Computed values

Compound	Space group	Case	measured	Functional	Remark	Result
single Rh atom on free-standing graphene with a C monovacancy whose 3 edge atoms are substituted by N	-	-	-	HSE06+rVV10 on r2SCAN+rVV10 geometries	not checked against measurements; assumes that the spin changes freely; leaving the opening costs more	trans-sheet penetration energy barrier measured from the as-landed position 2.94 eV
NH2-covered Al-terminated Al3Ti(110)	-	simulation cell of 1.4 nm² in the surface plane	-	r2SCAN+rVV10//rev-vdW-DF2	not checked against measurements	ΔE_f per adsorbate at 0.7 nm^-2 vs. NH3(g) and H2(g), mean -1.14 eV; ΔE_f per adsorbate at 2.9 nm^-2 vs. NH3(g) and H2(g), mean -1.09 eV; ΔE_f per adsorbate at 4.3 nm^-2 vs. NH3(g) and H2(g), mean -0.97 eV; ΔE_f per adsorbate at 5.7 nm^-2 vs. NH3(g) and H2(g), mean -0.89 eV
Fe	Im-3m	stretched along [111], otherwise unconstrained	-	r2SCAN meta-GGA	the same calculation in PBEsol missed its lab check; functionals differ widely for this metal; in PBEsol an instability sets in before the peak	ideal tensile strength (first maximum of the true stress) 24.9 GPa
reaction Ti(N(CH3)2)3(Cp)* → Ti(CH3NCH2)(N(CH3)2)2(Cp)* + H* on Si-terminated TiSi(210) (axes b < c < a)	-	-	-	rev-vdW-DF2	this method puts whole depositions too far uphill	reaction energy with each species adsorbed separately 0.23 eV
CoSi	P213	free-standing 0.42 nm diameter [110] nanowire, 8 atoms per repeat, as Co4Si4	-	RPBE on rescaled r2SCAN geometries	partly reconstructed from the ideal cut; another spin state competes	max. site magnetic moment 1.60 Bohr magnetons; lowest site magnetic moment (largest moment taken as positive) -0.01 Bohr magnetons; summed site magnetic moments Σm_i per 8-atom cell 5.57 Bohr magnetons
AlMo3	Pm-3n	Ru_Al	-	RPBE + defect scattering theory	not checked against measurements	Δρ_0/c in the dilute limit 60.6 μΩ cm per at.%
AlNi	Pm-3m	free-standing (110) slab, 1.21 nm thick,, 6 layers of atoms, upper face decorated with ordered fluorine adatoms at an areal density of 8.6 nm⁻²	-	RPBE on rescaled r2SCAN geometries	not checked against measurements	surface binding energy per adsorbed F atom with respect to ½ F2 (negative if favourable, not ZPE-corrected) -3.44 eV
a free-standing (001) film of 8 cation layers cut from polar orthorhombic (Pca21) Hf0.5Zr0.5O2	-	polar axis c, Hf and Zr in alternate planes, with 2 H2O taken up on each face and 1 × (H⁺ taken off on the positive face and H⁺ added on the negative face) per 26 Å² cell	-	r2SCAN+rVV10	not checked against measurements	mean bond length ⟨d⟩ between OH and its 2 cation neighbours on the face with negative bound charge 2.19 angstrom; average QTAIM charge of OH with 2 cation neighbors at the surface with negative polarization charge -0.69 e; ⟨d(M–H2O)⟩ for H2O bound to 1 cation on the P− face 2.28 angstrom; average Bader charge q_B of H2O attached to 1 cation on the negatively polarised face -0.02 e
GaAs(110) surface without adsorbates	-	reaction Te (adatom) + As (top layer) → Te (top layer) + As (adatom) (an adatom's exchange into the top layer), 1.35 nm² slab cell	-	r2SCAN+rVV10	not checked against measurements; a spin crossing wasn't calculated; its electronic state is in doubt	barrier height 0.96 eV; activation energy for the back reaction 0.84 eV
In-Ga-O in the amorphous phase (In:Ga at. ratio 1:2)	-	O atom (bonded to 2 In and 2 Ga at 1.92 to 2.23 Å), quenched sample no. 2, free of defects	-	LAK on r2SCAN geometries	such values missed their lab check; a learned potential made the glass	NQCC C_Q for ¹⁷O 1.31 MHz
gas-phase DI channel e⁻ + CF2BrCF2Br → 2e⁻ + CF2BrCF2⁺ + Br	-	parent molecule: 1,2-dibromotetrafluoroethane	-	B2GP-PLYP-D3(BJ)//ωB97X-D3(BJ)	this method's mean absolute error is over its lab check's limit	thermodynamic energy threshold E_thr at 0 K 11.55 eV
Sn at the symmetric [1-100] tilt grain boundary with (11-21) boundary plane in hcp Ru	-	one segregated atom for every 0.84 nm² of boundary	-	r2SCAN meta-GGA	this method missed its lab check	segregation energy at the preferred site with respect to the substitutional position in bulk Ru (negative = exothermic) -0.53 eV
amorphous InGaZnO4 surface at a coverage of 6.9 OH per nm²	-	surface In atom (bonded to 5 O; 4.2 Å below the adsorbate-free surface's top heavy atom) beside reacted SiCl4 (split into Cl3Si (on O) and Cl (on Ga)), θ = 0.86 nm⁻²	-	HSE06 ΔSCF on r2SCAN+rVV10 geometries	its lab check passed, but had no case like this; one small patch, and a learned potential made the glass; the surface is metastable, as it has a lower form; other products may be lower	In 3d5/2 binding energy shift relative to the substrate peak 0.22 eV
hexagonal GaN	-	Si_N, M_tot = 2 μ_B at q = +1, M_tot = 1 μ_B at q = 0	GaN (P63mc): defect level below the conduction band = 30 meV (for Si, donor, Hall effect and photoluminescence), defect level below the conduction band = 33 meV (for Si, donor, approximate)	HISS	one charge is never the lowest (negative U); the same atoms are lower as another defect; this method missed its lab check	(+/0) thermodynamic transition level above the valence band edge 1.52 eV; (+/0) thermodynamic transition level below the conduction band edge 2.54 eV
gaseous MoO(NH2)2⁻	-	doublet, anion of: diamidooxomolybdenum	-	r2SCAN-D4//ωB97X-D3(BJ)	-	electronic energy of the S = 3/2 state relative to the S = 1/2 state 0.21 eV
a-InGaZnO (In:Ga:Zn = 1:1:2)	-	O atom (bonded to 1 Ga and 2 Zn at 1.83 to 1.93 Å), quenched sample no. 4, free of defects	-	r2SCAN meta-GGA	such values missed their lab check; a learned potential made the glass	NQCC C_Q for ¹⁷O 5.24 MHz; EFG tensor asymmetry 0.36
ClF3 adsorption on Ge(100)-2×1 with a single H on each atom of every dimer	-	coverage 0.78 per nm², reacted: split into FCl (on H) and 2 × F (on Ge), 2 Cl-F bonds opened	-	HSE06-D3//r2SCAN+rVV10	not checked against measurements; other products may be lower	reactive adsorption energy from the gas (negative if exothermic) -5.12 eV
the gas-phase reaction Sc(MeCp)3 + HF → Sc(MeCp)2F + MeCpH	-	-	-	ωB97M-V//PBE0-D3(BJ)	not checked against measurements	ΔH(298 K) of reaction -107.9 kJ/mol; free energy change ΔG for the reaction at 298 K, 1 bar -126 kJ/mol; free energy change ΔG for the reaction at 500 K, 1 bar -138 kJ/mol; free energy change ΔG for the reaction at 700 K, 1 bar -149 kJ/mol
gas-phase dissociative electron attachment e⁻ + GeCl2(NEt2) → GeCl2 + NEt2⁻	-	-	-	B2GP-PLYP-D3(BJ)//ωB97X-D3(BJ)	not checked against measurements	thermodynamic energy threshold E_thr at 0 K 0.65 eV
gaseous GaMe(iBu)⁻	-	anion of: isobutyl(methyl)gallium	-	ωB97M-V//ωB97X-D3(BJ)	-	spin multiplicity of the lowest electronic state 1
a-InGaZnO (In:Ga:Zn = 5:1:6)	-	O atom (bonded to 1 Ga and 3 Zn; 3.06 Å from the defect) at interstitial H (charge -1; as H on metal; nearest metals Ga at 1.6 Å, Ga at 2.4 Å, Zn at 2.4 Å, Zn at 2.9 Å and In at 3.2 Å)	-	HSE06 on r2SCAN geometries	such values missed their lab check; a learned potential made the glass; usually not the lowest form at this charge	NQCC C_Q for ¹⁷O -2.42 MHz
B4 OZn	-	N_O, charge 0, spin 1/2, about Cs symmetry, nucleus: O with 4 Zn at 1.97 to 1.99 Å, 3.16 Å from the atom with the most spin, mean of 2 alike	-	HSE06 hybrid DFT	its structure isn't quite that of the measured centre	PAW-sphere p spin population of the atom 0.025 electrons
surface reaction RhHF5(ads) + H(ads) → RhF5(ads) + H2(ads) on Rh(111)	-	-	-	r2SCAN+rVV10//rev-vdW-DF2	this method puts whole depositions too far uphill; the slab's lower magnetic state isn't used	reaction energy with each species adsorbed separately -0.25 eV
m-HfO2(-111) fluorinated to 18.3 F per nm²	-	reaction Hf(dmae)* + F* + Hdmae(g) → Hf(dmae)2* + HF(g) (dmae = 2-dimethylaminoethoxide) at a top Hf atom (originally bonded to already come out onto the surface, 6.3 Å from its site, and has 6 F), for a reconstructed variant of the surface, lateral cell area 1.31 nm²	-	rev-vdW-DF2//r2SCAN+rVV10	not checked against measurements; includes a rearrangement of the surface; the last uptake includes an O atom's return to its site; the surface has many rebuilt forms, and lower ones may exist; the surface is metastable, as it has a lower form	reaction energy for uptake of the ligand -0.81 eV
HF on Si-terminated NbSi2(10-12)	-	-	-	optB88-vdW//rev-vdW-DF2	the same calculation in rev-vdW-DF2 missed its lab check	ΔE_ads (negative for stable adsorption) -0.23 eV
gas-phase reaction YCl3(AsH3) → YCl3 + AsH3	-	-	-	a collision-limit estimate on r2SCAN-D4//PBE0-D3(BJ)	not checked against measurements	log10 k_∞ (s⁻¹), upper bound, 200 °C 9.2; log10 k_∞ (s⁻¹), upper bound, 300 °C 10.5; log10 k_∞ (s⁻¹), upper bound, 400 °C 11.5
pristine C54-TiSi2(001)	-	reaction HfCp(NMe2)3 → Hf(NMe2)3* + C5H5* (HfCp(NMe2)3 = (cyclopentadienyl)tris(dimethylamido)hafnium), lateral cell area: 1.57 nm²	-	rev-vdW-DF2//r2SCAN+rVV10	r2SCAN+rVV10 missed its lab check on barriers; a higher saddle may lie on the way; the slab has a lower form	transition-state energy relative to the separated reactants -1.69 eV
gas-phase dissociation MeSH → CH2SH + H	-	parent molecule: methanethiol	-	CCSD(T)//ωB97X-D3(BJ)	not checked against measurements	D_0 4.03 eV
anatase O2Ti	-	Br_O	-	r2SCAN with HSE06 band edges	an unsure finite-size correction; the host's gap is unsure; this method missed its lab check	(7+/5+) thermodynamic transition level above the valence band edge 0.89 eV; (7+/5+) thermodynamic transition level below the conduction band edge 2.74 eV
clean Mo(110) surface	-	reaction Ru(tmm)(CO)3 → Ru(tmm)(CO)2* + CO* (Ru(tmm)(CO)3 = tricarbonyl(trimethylenemethane)ruthenium) at a full inhibitor layer of butylphosphonic acid (bound by BuPO3H2 → PC4H10O3* + ½ H2; 5.9 per nm²), lateral cell area: 1.54 nm²	-	rev-vdW-DF2//r2SCAN+rVV10	not checked against measurements; a surface atom is drawn up, over an unknown barrier; from a constrained structure, not a true saddle; its electronic state is in doubt; the inhibitors move aside, over an unknown barrier	transition-state energy relative to the separated reactants 10.27 eV; activation barrier from the adsorbed state 10.54 eV; ΔE‡ shift of the TS level by the inhibitor (inhibited − uninhibited, best site on each) 15.02 eV
In-Ga-O in the amorphous phase (In:Ga at. ratio 2:1)	-	In atom (bonded to 6 O; 3.95 Å from the defect) at interstitial H (charge -1; as H on metal; nearest metals In at 1.9 Å, In at 1.9 Å, In at 2.8 Å, In at 3.0 Å and In at 3.3 Å)	-	r2SCAN meta-GGA	such values missed their lab check, which had only other elements; a learned potential made the glass; usually not the lowest form at this charge; includes a lasting rearrangement of the glass	¹¹⁵In C_Q 206 MHz; EFG tensor asymmetry 0.58
Ca-doped tetragonal (P42/nmc) ZrO2 with Ca on 3.12% of cation sites and compensating vacancies on 1.56% of O sites	-	in-plane lattice fixed to the polar phase's (111) plane at +2% biaxial strain, most stable orientation of this phase, one Zr31CaO63 special quasirandom structure	-	r2SCAN+rVV10	the tetragonal cell is distorted, and is tetragonal only on average	average volume per cation 34.38 Å3; mean in-plane stress (tensile positive) 3.8 GPa